First-principles data

r2SCAN predicts that Rh2Y6Ge in #71 has a mean Bader basin volume (Y) of 21.0 Å³, a mean Bader basin volume (Rh) of 31.4 Å³ and a mean Bader basin volume (Ge) of 39.7 Å³.
r2SCAN gives ZnRhMg4 in #140 a mean Bader basin volume (Mg) of 9.3 Å³, a mean Bader basin volume (Rh) of 43.6 Å³ and a mean Bader basin volume (Zn) of 33.5 Å³.
r2SCAN gives Sr2Ag15Zn2 in R-3m a mean Bader basin volume (Sr) of 19.9 Å³, a mean Bader basin volume (Ag) of 20.2 Å³ and a mean Bader basin volume (Zn) of 17.5 Å³.
r2SCAN gives Al2ZnFe in #123 a mean Bader basin volume (Fe) of 19.6 Å³, a mean Bader basin volume (Zn) of 17.2 Å³ and a mean Bader basin volume (Al) of 8.0 Å³.
r2SCAN predicts that YBO2Te in #36 has a mean Bader basin volume (Y) of 14.8 Å³, a mean Bader basin volume (B) of 1.7 Å³, a mean Bader basin volume (O) of 16.5 Å³ and a mean Bader basin volume (Te) of 49.4 Å³.
r2SCAN+rVV10 predicts that Rb2Cs2Sb2O5 in #8 has a mean Bader basin volume (Cs) of 35.3 Å³, a mean Bader basin volume (Rb) of 26.9 Å³, a mean Bader basin volume (Sb) of 28.1 Å³ and a mean Bader basin volume (O) of 18.3 Å³.
r2SCAN gives ZnRb2Cl2F2 in #139 a mean Bader basin volume (Rb) of 24.2 Å³, a mean Bader basin volume (Zn) of 10.0 Å³, a mean Bader basin volume (Cl) of 31.9 Å³ and a mean Bader basin volume (F) of 14.2 Å³.
r2SCAN+U gives ScFe2Ba3O9 in #164 a mean Bader basin volume (Ba) of 20.4 Å³, a mean Bader basin volume (Fe) of 6.9 Å³, a mean Bader basin volume (Sc) of 8.2 Å³ and a mean Bader basin volume (O) of 12.2 Å³.
r2SCAN predicts that AuFe3N in #221 has a mean Bader basin volume (Fe) of 9.9 Å³, a mean Bader basin volume (Au) of 20.1 Å³ and a mean Bader basin volume (N) of 8.8 Å³.
r2SCAN predicts that Al2CuCo3Zr2 in #156 has a mean Bader basin volume (Zr) of 13.8 Å³, a mean Bader basin volume (Co) of 18.2 Å³, a mean Bader basin volume (Cu) of 17.9 Å³ and a mean Bader basin volume (Al) of 9.5 Å³.
r2SCAN predicts that GaNi4La in #65 has a mean Bader basin volume (La) of 19.6 Å³, a mean Bader basin volume (Ni) of 13.4 Å³ and a mean Bader basin volume (Ga) of 14.2 Å³.
r2SCAN gives Cs4YAc3O8 in R-3m a mean Bader basin volume (Cs) of 32.2 Å³, a mean Bader basin volume (Y) of 13.8 Å³, a mean Bader basin volume (Ac) of 22.5 Å³ and a mean Bader basin volume (O) of 17.2 Å³.
r2SCAN+rVV10 gives Sb2S3 in C2/m a mean Bader basin volume (Sb) of 22.5 Å³ and a mean Bader basin volume (S) of 29.2 Å³.
r2SCAN+U gives PuCrTlO6 in #163 a mean Bader basin volume (Tl) of 15.8 Å³, a mean Bader basin volume (Cr) of 7.5 Å³, a mean Bader basin volume (Pu) of 14.1 Å³ and a mean Bader basin volume (O) of 12.9 Å³.
r2SCAN predicts that ZnRhLa in #12 has a mean Bader basin volume (La) of 22.3 Å³, a mean Bader basin volume (Rh) of 23.0 Å³ and a mean Bader basin volume (Zn) of 18.0 Å³.
r2SCAN+rVV10 predicts that La3YP4 in P2/c has a mean Bader basin volume (La) of 22.0 Å³, a mean Bader basin volume (Y) of 16.0 Å³ and a mean Bader basin volume (P) of 32.4 Å³.